At the DFT-PBEsol level, MgIr2Sn2 in P-3m1 shows a calculated VBM–CBM gap of 0.00 eV.
At the DFT-HSE06 level, the (10-11) surface plane of SrAs2O6 in P63/mcm, hexagonal (3.9 Å slab) shows a calculated VBM–CBM gap of 5.42 eV.
According to DFT-PBEsol, Hf2Zr4FeSn2 in Amm2 has a calculated VBM–CBM gap of 0.00 eV.
According to DFT-r2SCAN, WIr5Al4 in P4/mmm, tetragonal has a calculated VBM–CBM gap of 0.00 eV.
At the DFT-HSE06 level, Zr3Ru4Ga in C2/m shows a calculated VBM–CBM gap of 0.00 eV.
According to DFT-r2SCAN, iron diboride (FeB2) in P63/mmc, hexagonal has a calculated VBM–CBM gap of 0.00 eV.
According to vdW-DF-cx, the (010) surface plane of FeCoPt2 in Cm, monoclinic (4.0 Å slab) has a calculated VBM–CBM gap of 0.00 eV.
According to DFT-HSE06, the (11-20) surface of CsPdO6I in P312 (10.3 Å film) has a calculated VBM–CBM gap of 2.13 eV.
According to DFT-HSE06, SrAgZn in P-62m, hexagonal has a calculated VBM–CBM gap of 0.00 eV.
According to DFT-HSE06, the (001) surface plane of Ni4Au2Si7 in C2/m, monoclinic (7.5 Å slab) has a calculated VBM–CBM gap of 0.00 eV.
At the DFT-HSE06 level, MgPbSSe in P-6m2, hexagonal shows a calculated VBM–CBM gap of 1.21 eV.
According to r2SCAN+rVV10, a nanosheet of Sb2CrS6 in C2/m, monoclinic (1-layer-thick film) has a calculated VBM–CBM gap of 0.00 eV.
At the DFT-HSE06 level, the (100) surface plane of Sc2Co2Zn in Immm, orthorhombic (9.8 Å slab) shows a calculated VBM–CBM gap of 0.00 eV.
According to DFT-r2SCAN, the (010) surface plane of ordered Pt3Ge1.5Si0.5 in Amm2, orthorhombic (7.0 Å slab) has a calculated VBM–CBM gap of 0.00 eV.
According to DFT-HSE06, HfZrPt2AlBi in I-4 has a calculated VBM–CBM gap of 1.23 eV.
According to DFT-HSE06, the (110) surface plane of Ni2CuAl3 in P4/mmm, tetragonal (4.1 Å slab) has a calculated VBM–CBM gap of 0.00 eV.
At the DFT (LDA) level, ordered Sn0.5Ge0.5O2 in Cmmm, orthorhombic shows a calculated VBM–CBM gap of 1.16 eV.
According to DFT-HSE06, the (110) surface plane of RhNiCuZn in F-43m, cubic (4.1 Å slab) has a calculated VBM–CBM gap of 0.00 eV.
According to DFT-HSE06, Nb2Cu4AlGa in P4/mmm has a calculated VBM–CBM gap of 0.00 eV.
According to DFT-HSE06, the (100) surface plane of Pt5Zn2Al in Pbam, orthorhombic (5.4 Å slab) has a calculated VBM–CBM gap of 0.00 eV.
According to DFT-HSE06, TiPt4Au4 in Cm, monoclinic has a calculated VBM–CBM gap of 0.00 eV.
According to HSE06+D3, ZrSnS4 in C2/c, monoclinic has a calculated VBM–CBM gap of 1.62 eV.
According to HSEsol, the (100) surface plane of CaScPt2Al in I-4m2, tetragonal (10.4 Å slab) has a calculated VBM–CBM gap of 0.00 eV.
At the DFT-HSE06 level, the (10-10) surface plane of Y3Au2Ag3 in P-62m, hexagonal (6.4 Å slab) shows a calculated VBM–CBM gap of 0.00 eV.